DFT results

When the (310) face of Ge2MoO6 (#15) is calculated with r²SCAN+U, the surface energy σ is 0.76 J m-2.
We ran r²SCAN+rVV10 on Y8HfN8F2 (#160) and found that its net magnetic moment μ is 0.00 Bohr magnetons per atom.
When the (103) surface of SrIr2As2 (I4/mmm) is calculated with r2SCAN, the work function φ is 3.91 eV.
We ran the study of a defect (r²SCAN, along one configuration coordinate) on Li on Be's site in BeCN2 (I-4m2) and found that its defect electron-phonon coupling strength (Huang-Rhys S) is 4.4 and its room-temperature linewidth of the acceptor emission band is 0.57 eV.
When VFe5CoPd (#123) is calculated with r2SCAN, the ρ is 8.29 g/cc, the formation energy with respect to competing phases is 57 meV per atom, the cohesion energy is 4.70 eV atom⁻¹ and the density of states at the Fermi level is 0.47 per eV per atom.
We ran r²SCAN+U on the (401) face of B-type neodymia and found that its surface energy σ is 0.92 J m-2.
When the (10-12) face of GaSiAsO6 (#149) is calculated with r2SCAN (remark: may be polar), the surface energy σ is 1.16 J m-2.
When the (110) surface of Cu5InSi2Se8 (P1) is calculated with r2SCAN (remark: may be polar), the surface energy σ is 0.44 J m-2.
When Sc2Hf2C3Cl2 (#164) is calculated with r2SCAN, the volume per atom is 15.7 Å^3/atom.
When Sr4Nd4Ga3AlO16 (#1) is calculated with rev-vdW-DF2 (remark: 4f moments left out), the net magnetic moment μ is 0.00 Bohr magnetons per atom.
We ran r²SCAN+U on the (001) surface of ScRhV2O8 (C2/m) (on: cation) and found that its H2O adsorption energy at a metal or metalloid cation site is -1.35 eV, its NH3 adsorption energy at a metal or metalloid cation site is -1.37 eV and its adsorption energy difference (H2O minus NH3) at a metal or metalloid cation site is 0.02 eV.
When the point defect Be_B in MgB2C2 (#164) is calculated with r²SCAN, against HSE06's band edges, the depth of the impurity acceptor level above the top of the valence band is 0.04 eV and the ionisation energy of the defect's deepest level with respect to the closer band edge is 0.04 eV.
We ran r2SCAN on the (001) face of Ca7Ta16TeO48 (#139) (remark: may be polar) and found that its surface energy σ is 1.15 J m-2.
We ran r²SCAN+U+rVV10 on copper(II) dichromate (#15) and found that its maximum local moment m_max is 0.70 μB, its μ_0M_s is 0.08 T and its energy of the lowest non-ferromagnetic order relative to the ferromagnetic state is 1 meV per magnetic atom.
When the (001) face of niobium sesquioxide (#123) is calculated with r2SCAN, the surface energy σ is 0.46 J m-2.
We ran r²SCAN+rVV10 on Sr6Zn2As2Se5 (#166) and found that its volume per atom is 27.5 Å^3/atom.
When Li2BeSiSe4 (#82) is calculated with r2SCAN, the m*_DOS,e is 0.42 m_0, the density of states effective mass of holes mdh is 0.69 m_0, the minimum energy separation to the next conduction band for states near the CBM is 0.55 eV, the effective electron mass mn* in the direction of lowest mass is 0.43 m_0, the electron effective mass in the heaviest direction is 0.44 m_0 and the magnitude of the exchange splitting of the conduction band edge is 0.00 eV.
We ran r2SCAN on trirutile magnesium bismuthate and found that its ρ is 7.81 g/cc, its formation energy with respect to competing phases is 14 meV per atom and its cohesion energy is 3.98 eV atom⁻¹.
When Y2ZrN3 (P-3m1) is calculated with r2SCAN, the net magnetic moment μ is 0.00 Bohr magnetons per atom.
We ran r²SCAN+rVV10 on CaInN (#63) and found that its net magnetic moment μ is 0.00 Bohr magnetons per atom.
When NiZr8As4Te8 (#160) is calculated with r2SCAN, the ρ is 6.30 g/cc, the formation energy with respect to competing phases is 11 meV per atom, the cohesion energy is 4.93 eV atom⁻¹ and the density of states at the Fermi level is 0.32 per eV per atom.
When nickel digermanide (#64) is calculated with r2SCAN, the ρ is 7.65 g/cc, the formation energy with respect to competing phases is 85 meV per atom, the cohesion energy is 4.21 eV atom⁻¹ and the density of states at the Fermi level is 0.37 per eV per atom.
We ran r2SCAN on NaBiS2 (I41/amd) and found that its volume per atom is 23.4 Å^3/atom.
We ran r2SCAN on the (0001) surface of PbCd3Ti4O12 (R-3) and found that its ionisation energy is 5.39 eV.